- β-gallium oxide (space group C2/m), Cu interstitial: HSE06 hybrid DFT (remark: a lower state may be missing; less sure for a partly filled d or f shell; the host's gap may be too narrow; this method missed its lab check) trap level Et − Ev (+2/+1) 1.39 eV, trap depth Ec − Et (+2/+1) 2.83 eV